formula & space group & theory & remark & DFT-RPBE energy of side-by-side CH$_4$ dissociation products [eV] \\
\hline
ordered BaHf$_{0.5}$Zr$_{0.5}$N$_2$(001) & #51 & RPBE & on (001), C next to Ba, H to N & 0.24 \\